Computed values

ordered Ge₀.₂₅Si₀.₇₅ (space group P4̄m2, tetragonal), manganese replacing germanium (Mn_Ge), an ordered alloy by r²SCAN → shortest Mn–Si bond length, q = +1 2.40 Å, off-center displacement of Mn (charge state +1) 0.08 Å, shortest Mn–Si bond length, q = 0 2.39 Å, off-center displacement of Mn (charge state 0) 0.06 Å, shortest Mn–Si bond length, q = -1 2.39 Å, off-center displacement of Mn (charge state -1) 0.02 Å
zinc blende Ge₀.₅Si₀.₅, interstitial manganese (Mnᵢ) by HSE06 → shortest Mn–Si bond length, q = +2 2.49 Å, shortest Mn–Si bond length, q = +1 2.41 Å, shortest Mn–Si bond length, q = 0 2.38 Å
β-Si3N4 (space group P63/m), interstitial Mn by DD-RSH-CAM → shortest Mn–Si bond length, q = -2 2.40 Å, shortest Mn–Si bond length, q = -3 2.41 Å